Calculated properties

## N vacancy plus O close to the interface between Si3N4 and a polar face of GaN, 1.5 Å from the Ga-face GaN (0001) interface (interface 1) into the amorphous Si3N4
HSE06 results
remark: one site in one model; the defect moves or rebonds away from this site; not checked against measurements
binding energy (positive if bound) relative to a free O atom (charge +1 before and after): 7.68 eV
binding energy (positive if bound) relative to a free O atom (charge 0 before and after): 7.09 eV
binding energy (positive if bound) relative to a free O atom (charge -1 before and after): 7.06 eV
binding energy (positive if bound) relative to a free O atom (Fermi level at the VBM of GaN): 7.68 eV
binding energy (positive if bound) relative to a free O atom (Fermi level at mid-gap of GaN): 7.68 eV
binding energy (positive if bound) relative to a free O atom (Fermi level at the CBM of GaN): 7.06 eV